Simulation summary

CdNiSnSe4 in I-4
functional: WC
remark: not the ground state
E_form: -0.22 eV atom⁻¹

LaY in P4/mmm, No. 123
functional: DFT-LDA
cell volume per atom: 31.1 Å³/atom

Cs₂La₂ZnCdSe₆ in Amm2, No. 38, in the unit cell of Cs₂La₂ZnCdTe₆
functional: GGA-PBEsol
remark: without LO-TO splitting
maximum zone-center phonon frequency (no LO-TO splitting): 217 cm⁻¹

TiRu2RhAl2 in Cmmm, +2.4% uniaxial strain along [010]
functional: GGA-PBEsol
softest optical mode frequency at q = 0 (negative if unstable): 127.8 cm⁻¹

SbAlO₃ in R3m, No. 160
functional: AM05
calculated band gap: 3.13 eV

Sn₃Si₂C in Cm, No. 8
functional: HSE
calculated band gap: 0.00 eV

VRuIrPt in Pmmm, No. 47
functional: GGA-PBEsol
density ρ: 16.36 g/cm^3
⟨d_NN⟩: 2.669 Å
lattice parameter along the a axis: 3.752 Å
b-axis length: 3.797 Å
c lattice constant: 3.842 Å
average Ru-site bond length (12 nearest neighbors): 2.685 Å

Pb₂Sb₂O₇ in Imma, No. 74
functional: DD-RSH-CAM
calculated band gap: 3.94 eV

SrCdZn in P4/nmm
functional: PET-OMat-S (machine-learned potential)
remark: doubtful: it relaxed to a cell whose proportions differ from the given one's by over 8%
E_form: -0.25 eV atom⁻¹

TeSeO₆ in R32, No. 155, SL with (m, n) = (2, 2)
functional: GGA-PBEsol
effective mass of electrons: 0.45 m_e

WAl2 in Cmcm
functional: optB88-vdW
cell volume per atom: 15.3 Å³/atom

Rb₂NaBaF₆ in Fm-3m, No. 225
functional: r²SCAN
density ρ: 3.664 g/cm^3
⟨d_NN⟩: 2.451 Å
lattice parameter along the a axis: 9.310 Å
average Ba-site bond length (6 nearest neighbors): 2.443 Å